DFT results

Formula & Space group & Case & Functional & Remark & Result \\
\hline
a-InGaZnO (In:Ga:Zn = 1:3:6) & - & O atom (bonded to 1 Ga and 3 Zn; 3.85 Å from the defect) at an O vacancy (charge +2; the missing O was bonded to 1 Ga and 2 Zn; nearest metals Zn at 2.3 Å, Zn at 2.4 Å, Zn at 2.9 Å, Ga at 3.0 Å and Ga at 3.1 Å) & r2SCAN & such values missed their lab check; a learned potential made the glass; includes a lasting rearrangement of the glass & quadrupole coupling C_Q of ¹⁷O -2.76 MHz; field-gradient asymmetry η 0.38 \\
the reaction Al(C2H5)3* → Al(C2H5)2* + C2H5* on Al-terminated Al3Ta(110) precovered with 17.9 Ta per nm² & - & 1.4 nm² cell & RPBE//rev-vdW-DF2 & no saddle, as the path falls straight to the products; the top lies below the separated reactants or products & energy of the proposed path's top relative to the gas-phase reactant -1.63 eV \\
Al & Fm$\bar{3}$m, cubic & Al-site Ga impurity at the 60° dislocation (b = 1/2⟨110⟩), 1/2⟨110⟩(111) slip system, dislocation line along ⟨110⟩, one defect every 8.5 Å along the dislocation & r2SCAN on PBEsol geometries & this method missed its lab check & binding energy to the dislocation (positive if they attract) 0.09 eV \\
intermediate in the aqueous cleavage of the Si-Si bond of Si(SiH3)2(OH)-SiH3 (a cluster model of silicon) by water (helped by NH3) & - & 3 further explicit waters, etchant at 1 mol/L, direct path with no adduct; at this point: with the bond broken and a new group on the center & B3LYP-D4/C-PCM & - & Si-Si distance (bond to the leaving group) 4.063 Å \\